DFT results

r2SCAN run on FeAuSi2 [#166] finished: mean atomic volume = 14.7 Å³ per atom